First-principles data

formula  symmetry  case  method  remark  result
Ca$_{2}$PtSn  P4/mmm  -  DFT-HSE06  doubtful  density of electronic states g(E) within roughly 0.2 eV on either side of the Fermi level 0.298 states/eV per atom; average Fermi velocity 7.768 10⁵ m/s
ZnScAsSe  R3m  -  optB88-vdW  -  wavenumber of the lowest-lying optical phonon at the Brillouin zone centre (negative if imaginary) 50.48 cm-1
AuBrCl  P2$_{1}$/m  -  r²SCAN+D3(BJ)  -  bulk modulus B 19 GPa
CdNi₂AuN  No. 123  -  DFT-HSE06  without LO-TO splitting  highest Γ-point phonon frequency 588 cm-1
Li$_{4}$Pd$_{4}$Ge  I4/mmm  -  DFT-r2SCAN  -  wavenumber of the lowest-lying optical phonon at the Brillouin zone centre (negative if imaginary) 86.80 cm-1
LaOH  R$\bar{3}$m  constrained to the AcOH lattice  r²SCAN+D3(BJ)  -  low-frequency dielectric constant 19
TaMn$_{3}$Ge$_{2}$C$_{2}$  P3m1  -  SevenNet-l3i5 (machine-learned potential)  -  atomic volume 12 A^3/atom
HfAgNiAl  P63mc  -  SOGGA  -  atomic volume 16 A^3/atom
CsH$_{2}$N  P2$_{1}$/m  -  WC  -  atomic volume 17 A^3/atom
Pb$_{2}$BiNbO$_{6}$  P4/mmm  -  PET-OMat-S (machine-learned potential)  -  atomic volume 16 A^3/atom
ordered Mg$_{2.5}$Cd$_{0.5}$Pt$_{2}$Au  I4/mmm  -  rev-vdW-DF2  -  density of electronic states g(E) within roughly 0.4 eV on either side of the Fermi level 0.262 states/eV per atom
CoAsO$_{4}$  C2/m  (100) biaxial strain, ε$_{∥}$ = +2.4%, ε$_{⊥}$ = 0  HSE06+D3(BJ)  -  computed smallest direct gap 4.299 eV; total energy per atom referenced to zero strain 20.16 meV/atom; average in-plane stress (σ$_{xx}$ + σ$_{yy}$)/2 (tensile > 0) 12.69 GPa